Computed values

V2CrTa3C6 (#174) by PET-OMat-S (machine-learned potential) → θ_D from the mean sound velocity 490.1 K